First-principles data

Calculations on tetragonal ordered Cd₀.₅Hg₀.₅Br₂ [P4̄m2, #115] with r²SCAN+rVV10 yield a conduction-band effective mass of 0.31 m0. With PBEsol, we obtain for MgZnGe2O6 [R3] a lowest zone-center optical phonon frequency (negative if imaginary) of 130.6 cm^-1. Calculations on trigonal NbSSe [P3̄m1, #164] (P3̄m1 ordering, 10% unlike pairs) with PBE+D3(BJ) yield a mass density of 5.683 g/cm3 and an average nearest-neighbor distance of 2.503 Å. Calculations on trigonal VSe₂ [P3̄m1, #164] (with the lattice vectors of HfSe₂) with HSE06 yield a magnetic moment per atom of 0.33 μB per atom.